Formula & Space group & System & Theory & Remark & Result & measured \\
\hline
MnTe₂S₆ & No. 12 & 2D sheet, 1-layer & r2SCAN & - & largest atomic spin magnetic moment 3.030 μ_B & - \\
LaPdSi & I41md & - & r2SCAN+D3(BJ)-ATM & - & formation energy from the elements -1.00 eV per atom & - \\
(010) YAlN₂ surface & No. 33 & 10.5 Å slab & sX-LDA & - & computed Eg (direct) 2.657 eV & - \\
HfTa₂C₂ & No. 71 & neutral Ta_Hf defect, cell size N_atoms = 35 & HSE03 & - & density of states within about 0.4 eV of the Fermi energy 0.277 states/eV per atom & - \\
(010) Mg₄La₂IrRh surface & No. 38 & 6.2 Å slab & HSE06 & doubtful: it includes the strain energy of another functional's geometry & specific surface energy 0.96 J m-2 & - \\
(100) NaMg₂AlSe₄ surface & No. 121 & 12.6 Å slab & r2SCAN & - & ionization potential 5.89 eV & - \\
(010) Ba₂GeO₂Te₂ surface & No. 11 & 12.8 Å slab & HSE12s & doubtful: it includes the strain energy of another functional's geometry & specific surface energy 0.13 J m-2 & - \\
(110) body-centered tetragonal gallium surface & - & 18.0 Å slab & HSE06 & - & computed electronic band gap 0.00 eV & bulk Ga (phase not stated): band gap = 0 eV (a metal, no gap) \\
(110) Cs₂KRhCl₆ surface & No. 225 & 14.9 Å slab & HSE06 & - & specific surface energy 0.20 J m-2 & - \\
TiMo₃Te₈ & No. 187 & neutral V_Mo defect (site 2 of 2), relative to the pure elements, supercell of 36 atoms & PET-OMAD-S (machine-learned potential) & doubtful: it includes the strain energy of another functional's geometry & formation enthalpy 2.80 eV & - \\
(100) WFePt₂ surface & No. 139 & 7.5 Å slab & LDA & - & vacuum work function 5.39 eV & - \\
Mo2SeTe3 & - & neutral Te vacancy (site 2 of 3) in a sheet, 36-atom cell & PBEsol & - & density of states within about 0.4 eV of the Fermi energy 0.282 states/eV per atom & - \\
Mg₂Rh₅GaB₂ & No. 127 & Cl_B defect, 1 in every 8 substituted & mBEEF & doubtful: it includes the strain energy of another functional's geometry & substitutional energy 4.88 eV & - \\
AgCu₂PS₄ & No. 31 & Co_Ag defect, 1 in every 4 substituted & r2SCAN+rVV10 & - & net μ_spin per cell 2 μ_B; largest atomic spin magnetic moment 1.798 μ_B & - \\
CeZn₂Al₂ & No. 139 & Ag_Zn defect, 1 in every 10 substituted & PBEsol & - & a-axis lattice constant 4.167 Å; lattice parameter c 10.75 Å; average of the 5 shortest interatomic distances from the doping site 2.548 Å; per-atom volume change ΔV/V0 0.997 % & - \\
HfCo₂B₂ & No. 139 & - & PBEsol+DMFT & - & largest long-lived d-shell local moment in the paramagnetic state 0.073 μ_B; instantaneous d-shell moment (maximum over sites) 1.422 μ_B & - \\
SrCaSb & No. 139 & Si_Sb defect, 1 in every 10 substituted & B1WC & doubtful & computed widest band gap in the vicinity of the Fermi level 0.467 eV; computed energy gap between occupied and unoccupied states 0.467 eV & - \\
(111) La₆In₂N surface & No. 225 & 5.8 Å slab & PET-OMat-S (machine-learned potential) & - & specific surface energy 0.51 J m-2 & - \\
Co₂FeSi & No. 225 & Bi_Fe defect, 25% Bi doping & LDA & - & density of states within about 0.4 eV of the Fermi energy 1.069 states/eV per atom; spin polarisation of the electronic states near the Fermi level -49.37 %; net μ_spin per cell 15.66 μ_B; largest atomic spin magnetic moment 2.628 μ_B & - \\
AgAl₃ & No. 59 & - & PBEsol & - & average volume per atom 16.2 A^3/atom & - \\
KLi₂Sb & No. 59 & - & r2SCAN & - & transverse elastic wave velocity in the polycrystal 2.139 km s⁻¹; elastic Debye temperature θD 233.4 K & - \\
Pd3In & P63/mmc & neutral Pd vacancy, 24-atom cell, Pd-rich & MS-B86bl & doubtful: it includes the strain energy of another functional's geometry & formation enthalpy 1.13 eV & - \\
Ti₂CO & - & (110) slab, ~8 Å thick & PBEsol & - & vacuum work function 3.21 eV & - \\
half-Heusler ScRhTe & - & Ir_Rh defect, 1 in every 8 substituted & PBEsol & - & substitutional energy 0.60 eV & - \\